| Formula | Symmetry | System | Functional | Remark | Result |
|---|---|---|---|---|---|
| lone cobalt adatom on suspended monolayer 1H-MoSe2 with one Mo and three of its coordinating Se atoms missing, cut from the upper surface | - | - | r²SCAN+rVV10 | this method missed its lab check | binding energy (at its deepest site, against the free atom, positive if bound) 4.94 eV; energy relative to bulk Co (at its deepest site) -0.05 eV; energy relative to an adatom on the pristine sheet (at its deepest site) -2.94 eV |
| sinoite (Si2N2O) | - | interstitial hydrogen atom adjacent to an aluminum substitutional on silicon, charge -1, spin 1/2, about C1 symmetry, nucleus: N with 3 Si at 1.71 to 1.74 Å, 2.55 Å from the atom with the most spin | r²SCAN on HSE06 geometries | this charge is never the stable one; in a test radical the isotropic part was over 25% off the all-electron value | isotropic ¹⁴N hyperfine coupling a 7.54 MHz; axial ¹⁴N hyperfine coupling b (A∥ = a + 2b) 2.24 MHz |
| chromium-doped ZrO2 in the polar Pca2_1 phase, Cr on 12.5% of cation sites with compensating V_O on 3.12% of O sites | - | unstressed, one Zr28Cr4O62 special quasi-random structure, single-domain, long axis labelled 1, positive 3 along the polarization relative to the fluorite parent phase | GGA-PBEsol | not checked against measurements | elastic constant C44 68 GPa; elastic constant C55 63 GPa; elastic constant C66 91 GPa |
| clean (0001) surface of ruthenium | - | C atom (bonded to 3 H and Al, and to Ru of the surface; C-Al 2.11 Å, C-surface Ru 2.34 Å) of intact adsorbed AlMe3, at a coverage of 0.99/nm² | r²SCAN on r²SCAN+rVV10 geometries | at best metastable, as a reacted form is lower | Bader charge of C (ground state) -0.56 e; Bader charge of C (with the core hole, counting its charge) -1.30 e; adsorbate's gain of Bader electrons with the core hole (which overstates the charge transfer) 0.57 |
| clean (110) surface of tungsten | - | Cl atom (bonded to B, and to W of the surface; one of 3 alike) of intact adsorbed BCl3, at a coverage of 0.88/nm² | r²SCAN ΔSCF on r²SCAN+rVV10 geometries | not checked against measurements; at best metastable, as a reacted form is lower | core-level Cl 2p3/2 binding-energy shift (relative to Cl bonded to B in gaseous BCl3, after adding the adsorbate-free surface's work function) -2.26 eV; initial-state part of the Cl 2p3/2 shift (relative to Cl bonded to B in gaseous BCl3, after adding the adsorbate-free surface's work function) 0.80 eV; final-state (screening) part of the Cl 2p3/2 shift (relative to Cl bonded to B in gaseous BCl3, after adding the adsorbate-free surface's work function) -3.06 eV |
| lone bismuth atom on a free-standing one-layer 1H-WS2 membrane with a top-side S vacancy dimer | - | - | rev-vdW-DF2 on r²SCAN+rVV10 geometries | not checked against measurements | barrier to pass through the sheet from where it lands (from above) 7.71 eV; barrier to pass through the sheet from where it lands (from below) 5.10 eV |
| otherwise clean InP(001)-2×4 with mixed dimers | - | reaction AsH3(g) + Cl* → AsH2* + HCl(g) (exchange with a surface group; the molecule's H atom bonds to the surface group's Cl atom, and the rest of the molecule stays on the surface) at a surface In atom, a neighbouring P bears H, 2.77 nm² cell | rev-vdW-DF2//r²SCAN+rVV10 | not checked against measurements | adsorption energy before reaction (negative if bound) -0.41 eV; reaction energy (from the separated reactants to the separated products) 0.65 eV; reaction energy (from the separated reactants to the adsorbed products, before desorption) 0.36 eV; desorption energy of the gaseous product 0.29 eV |
| 4H-SiC | - | nickel substitutional on silicon, 4H polytype, charge 0, spin 1, on the hexagonal site of Si, about Cs symmetry, nucleus: Ni with 4 C at 1.95 to 1.97 Å, part of the defect and with the most spin | r²SCAN on HSE06 geometries | transition-metal guests' couplings missed their lab check; much of the isotropic part may be the PAW potential's error; the orbital term is left out, and may be large | isotropic ⁶¹Ni hyperfine coupling a 30.6 MHz |
| glassy MgSiO3 | - | one H2 molecule, lowest-energy interstitial site of one cell, centre 2.13 Å from the nearest pristine host atom, shortest contact with the host H···Mg 2.09 Å, static configuration | r²SCAN+rVV10 | a learned potential made the glass | harmonic wavenumber of the guest with the glass held still (highest mode) 4180 cm-1; harmonic wavenumber of the guest with the glass held still (2nd highest mode) 860 cm-1; harmonic wavenumber of the guest with the glass held still (3rd highest mode) 680 cm-1; harmonic wavenumber of the guest with the glass held still (4th highest mode) 530 cm-1; harmonic wavenumber of the guest with the glass held still (5th highest mode) 390 cm-1; harmonic wavenumber of the guest with the glass held still (6th highest mode) 240 cm-1 |
| bare Mo(110) | - | surface Mo atom (bonded to 10 Mo, and to C of the adsorbate; level with the adsorbate-free surface's top heavy atom; one of 2 alike) beside intact adsorbed thiophene, coverage 0.89 per nm² | PBEsol ΔSCF on r²SCAN+rVV10 geometries | its lab check passed, but had no case like this; at best metastable, as a reacted form is lower | core-level Mo 3d5/2 binding energy (from the Fermi level, calibrated to one measured line) 227.73 eV; core-level Mo 3d5/2 binding-energy shift (relative to the substrate's own line) -0.17 eV |
| aqueous-phase scission of the aluminum–oxygen bond in Al(OH)2(H2O)-OAl(OH)2(H2O) (a molecular model for Al2O3) by the OH⁻ ion | - | extra explicit H2O: 3, etchant: 1 mol/L, reaction type: hydrolysis | ωB97M-V/SMD//B3LYP-D4 | this method missed its lab check; the metal has fewer neighbors than in many solids, so may react far more easily than its film; the metal may hold too few waters; ωB97M-V's barriers on metals are below measured ones; forms with a further bridge, which can be much lower, were left out | Gibbs energy barrier at 25 °C (largest rise from the reactants or any minimum reached first) 28.9 kJ/mol; log10 of the Eyring rate per bond in s⁻¹ (25 °C, 1 mol/L of etchant) 7.7 |
| phosphosilicate glass with one P to eight Si (modelled as Si32P4O74) | - | reaction P=O + HF → P(F)-OH of one molecule with one P=O bond, at one 1.45 Å bond picked as typical, with the attacked P bonded to O at 1.45, O at 1.55, O at 1.55 and O at 1.59 Å, and the double bond's O to 1 P | r²SCAN+rVV10 | barely checked against measurements; the glass is a bond-switching model; probably about 0.2 eV too low, to judge by coupled cluster on molecules | transition-state energy (relative to the free gas and the empty glass) 0.49 eV; activation barrier (from the molecule's lowest state beside the bond) 1.25 eV |
| wurtzite ZnO with Na on 4.17% of the cation sites and B on 4.17% of the cation sites | - | stress-free, one quasi-random Zn44Na2B2O48 cell | r²SCAN+rVV10 | - | effective coordination number of O 3.5; mean bond length of O 1.887 Å |
| amorphous InGaZnO_x (In/Ga/Zn molar ratio 2/1/1) | - | Zn atom (bonded to 4 O; 3.73 Å from the defect) at an O vacancy holding one H (charge -1; as H on metal; the missing O was bonded to 4 In; nearest metals In at 1.9 Å, In at 2.4 Å, In at 2.7 Å, In at 2.9 Å and In at 3.5 Å) | HSE06 on r²SCAN geometries | such values missed their lab check; a learned potential made the glass; it may ionize in a larger cell; metals trap two of the electrons, and in HSE06 such forms are almost never as stable as charge +1 | quadrupole coupling C_Q of ⁶⁷Zn 20.8 MHz |
| m-phase ZrO2 (P21/c), Si dopant at 3.12% of cation sites, non-charge-compensated O vacancies at 3.12% of O sites | - | stress-free, Zr31SiO62 SQS supercell, one configuration | LDA | not checked against measurements | energy relative to the polar Pca21 phase -31.5 meV per formula unit |
| diffusion of the Co vacancy along the coincidence interface of B20 CoSi(001) with TiN(001) | - | matched at 4:9 surface cells, rotated by 0°, TiN strained by -2.4% and -2.4% | GGA-PBEsol | the same calculation in r2SCAN missed its lab check; an idealized interface; not relaxed in its magnetic state; the interface was relaxed in a higher electronic state | segregation energy from the same defect in bulk CoSi (negative if bound) -0.08 eV |
| D019 ZrNi3 | P63/mmc | r2SCAN structure | LAK | - | product ρλ of resistivity and mean free path (constant mean free path, along a) 60.8 ×10⁻¹⁶ Ω m²; product ρλ of resistivity and mean free path (constant mean free path, along c) 20.8 ×10⁻¹⁶ Ω m²; product ρλ of resistivity and mean free path (constant mean free path, from the conductivity's mean over directions) 37.0 ×10⁻¹⁶ Ω m² |
| beta-Si3N4 | P6_3/m | germanium substitutional on nitrogen, N sublattice position coordinated by 3 Si atoms, mean separation 1.73 Å, total spin magnetization 0 μB (charge state +3), 1 μB (charge state +2), metastable state of the +3 defect | HSE | one charge is never the lowest (negative U) | transition level above valence band (+3/+2) 0.24 eV; transition level below conduction band (+3/+2) 5.53 eV |
| gaseous triisobutylaluminium (Al(iBu)3) | - | C atom (bonded to 2 H, C and Al; one of 3 alike), isolated gas-phase molecule | r²SCAN+rVV10 | - | bond length C-H 1.10 Å; bond length C-C 1.54 Å; bond length C-Al 1.97 Å |
| InGaZnO4 in a low-density amorphous state at 5.53 g/cm³ | - | O atom (bonded to 1 In, 1 Ga and 1 Zn; 3.24 Å from the defect) at an O vacancy (charge +2; the missing O was bonded to 2 In and 1 Ga; nearest metals In at 2.5 Å, Ga at 3.0 Å, In at 3.0 Å, Zn at 3.1 Å and In at 3.3 Å) | r²SCAN | not checked against measurements; a learned potential made the glass; without the cell's charged background, about 0.2 eV higher per unit of positive charge; with the core hole its sign may differ | initial-state O 1s binding-energy shift (relative to its element's mean in the defect-free film) -0.26 eV; initial-state O 1s binding-energy shift (relative to the same atom without the defect) 0.07 eV |
| single Pt adatom on a free-standing pristine 1H-TaS2 monolayer | - | at the saddle point for penetration through the sheet | rev-vdW-DF2 | - | distance from the sheet's mid-plane 1.04 Å; Bader charge of Pt -0.26 e; Hirshfeld moment of Pt 0.00 μB; net spin moment 0 μB; shortest Pt-S distance 2.31 Å; shortest Pt-Ta distance 2.54 Å |
| β-Ga2O3 | C2/m | interstitial Co | r²SCAN with HSE06 band edges | a lower state may be missing; less sure for a partly filled d or f shell; the host's gap may be too narrow | transition level above valence band (+2/+1) 2.89 eV; transition level below conduction band (+2/+1) 1.31 eV; transition level above valence band (+1/0) 3.97 eV; transition level below conduction band (+1/0) 0.22 eV |
| one Ar atom on free-standing monolayer h-BN with a four-atom hole (one N and its three neighbours) whose 6 rim atoms are replaced by O | - | - | HSE06-D3(BJ) on r²SCAN+rVV10 geometries | r2SCAN+rVV10 missed its lab check on the few such cases measured | adsorption energy (in its physisorption well, negative if bound) -0.109 eV |
| interstitial N at the metastable form of the coincidence interface of C54 TiSi2(001) with N-terminated wurtzite AlN(000-1) | - | interfacial area of 0.79 nm² per solute, 4:9 surface-cell matching, rotated 0.1°, strains of 2.5% and 1.9% applied to AlN, a the shortest and c the longest lattice axis | r²SCAN | not checked against measurements; an idealized interface, with no sites tried inside the AlN; the clean interface may be only metastable; the conductor would break within itself first | free-surface segregation energy from an interstitial site in bulk TiSi2 (negative if bound) (solute on the TiSi2 fracture surface) -2.32 eV |